DFT results

Crystal; Symmetry; Case; Theory; Remark; Result
the reaction Ru(acac)2(CO)2(g) + chd(g) → Ru(s) + cyclo[CH2CH2CH2CH2CHCH](g) + 3 C2H4(g) + 6 CO(g); -; acac: acetylacetonate, chd: 1,3-cyclohexadiene; RPBE//rev-vdW-DF2; this method missed its lab check, putting depositions too far uphill; "electronic reaction energy 5.89 eV; reaction free energy with each gas at 1 bar (200 °C) -0.69 eV; reaction free energy with each gas at 1 bar (300 °C) -1.93 eV; reaction free energy with each gas at 1 bar (400 °C) -3.15 eV"
gas-phase silyl group transfer between Rh(CH2CHCH2)3 and Si2H6 producing Rh(CH2CHCH2)2(SiH3) and SiH3CH2CHCH2; -; -; ωB97X-D3(BJ); -; "Rh-C distance (reacting bond in the first reactant) 2.13 Å; Rh-C Mayer bond order (reacting bond in the first reactant) 1.77; Hirshfeld charge on the Rh in the first reactant 0.39 e; Si-Si distance (reacting bond in the second reactant) 2.33 Å; Si-Si Mayer bond order (reacting bond in the second reactant) 0.95; Hirshfeld charge on the Si at the reaction site in the second reactant 0.2 e"
surface reaction SiIN(C(CH3)(NCH(CH3)2))(CH(CH3)2)(ads) → SiN(C(CH3)(NCH(CH3)2))(CH(CH3)2)(ads) + I(ads) on NiSi2(111) (Si termination); -; -; r2SCAN+rVV10//rev-vdW-DF2; the same calculation in rev-vdW-DF2 missed its lab check; activation barrier from the adsorbed reactant 0.32 eV
germanium; Fd-3m; stretched along [210], otherwise unconstrained; r²SCAN; -; "true tensile stress (at 1% tensile strain) 1.19 GPa; true tensile stress (at 2.5% tensile strain) 2.94 GPa; true tensile stress (at 5% tensile strain) 5.61 GPa; true tensile stress (at 7.5% tensile strain) 7.97 GPa; true tensile stress (at 10% tensile strain) 9.91 GPa; true tensile stress (at 12.5% tensile strain) 11.4 GPa"